Simulation summary

Calculations on ordered MoS$_{0.75}$Se$_{1.25}$ in P3m1 with r2SCAN (remark: doubtful: it includes the strain energy of another functional's geometry) yield an E$_{form}$ of -0.81 eV/atom.
With revPBE, we obtain for ordered Ba$_{0.5}$Sr$_{0.5}$RuO$_3$ in Amm2 (remark: doubtful: it includes the strain energy of another functional's geometry) an E$_{form}$ of -1.67 eV/atom.
With PBEsol, we obtain for SnSi$_3$CGe$_3$ in Pmm2 an E$_{form}$ of 0.24 eV/atom.
Calculations on Ag$_2$BiPS$_4$ in C2/m with PBE (remark: doubtful: it includes the strain energy of another functional's geometry) yield an E$_{form}$ of -0.03 eV/atom.